Simulation summary

1. 4H-silicon carbide, interstitial C adjacent to Sc substituting for Si (C_i–Sc_Si), 4H host, defect with charge -1 and Cs point-group symmetry: RPBE at r2SCAN's lattice C–C bond length at the defect 1.363 angstrom